Computed values

At the PET-MAD-S 1.6 (machine-learned potential) level, FeB-type PtY shows a volume of 22.0 Å³ per atom.
At the vdW-DF-C09 level, Al2CHf4N (P-3m1) shows a density of states within about 0.2 eV of the Fermi level of 0.348 states/eV per atom.